Within optB88-vdW, orthorhombic RuCs2F2I2Br2 (Fmmm, no. 69) (remark: doubtful: it includes the strain energy of another functional's geometry) is found to have an energy of mixing ΔE_mix (reference states: Cs2RuF2Br4 and Cs2RuF2I4, both in space group I4/mmm) of -5.579 meV atom⁻¹.